Calculated properties

gaseous HfCl3(NH2) (name: amidotrichlorohafnium) was studied in binary-encounter-Bethe (BEB) theory on Hartree-Fock orbitals with an ωB97M-V threshold (remark: not checked against measurements; Hartree-Fock's electronic state may differ from DFT's), where its peak total electron-impact ionization cross section equals 15.0 Å² and its electron energy at the peak of the ionization cross section equals 74 eV.
the surface reaction SiH3SiH2SiH2* → SiH2SiH2* + SiH3* on the Si termination of TiSi(210) indexed with b < c < a was studied in harmonic transition-state theory on rev-vdW-DF2 (remark: this method missed its lab check on barriers), where its log10 of the backward rate constant in s⁻¹ (300 °C, per site at unit coverages) equals 5.3.